Compound  Symmetry  Case  Theory  Result
InBNSb  P3m1  -0.75% biaxial strain in the (11-20) plane  PET-MAD-S 1.6 (machine-learned potential)  energy relative to the unstrained cell 1.352 meV/atom; mean in-plane stress, positive in tension -1.641 GPa
In2AlAsSb2  P3m1  -0.8% biaxial strain in the (0001) plane  PBE  energy relative to the unstrained cell 1.140 meV/atom; mean in-plane stress, positive in tension -0.724 GPa
Tl2O  -  sheet, -3% biaxial strain in its plane  r²SCAN  energy relative to the unstrained cell 11.97 meV/atom; mean in-plane stress, positive in tension -1.756 N/m
Si7C3  R3m  +1.5% biaxial strain in the (0001) plane  PET-OMAD-S (machine-learned potential)  energy relative to the unstrained cell 2.814 meV/atom; mean in-plane stress, positive in tension 2.447 GPa
InSb (indium(III) antimonide)  -  +2% biaxial strain in the (001) plane  PBE  energy relative to the unstrained cell 4.578 meV/atom; mean in-plane stress, positive in tension 0.996 GPa
Ta2O5  Cm  +1.6% uniaxial strain along [001], other dimensions held  SevenNet-0 (machine-learned potential)  energy relative to the unstrained cell 2.921 meV/atom; uniaxial stress, positive in tension 4.380 GPa
LiNbS3  R-3  +0.75% uniaxial strain along [1-100]  PET-OMat-S (machine-learned potential)  energy relative to the unstrained cell 0.237 meV/atom; uniaxial stress, positive in tension 0.490 GPa
Tl2SnCl6  Fm-3m  -2.4% biaxial strain in the (001) plane  r²SCAN  energy relative to the unstrained cell 3.030 meV/atom; mean in-plane stress, positive in tension -0.780 GPa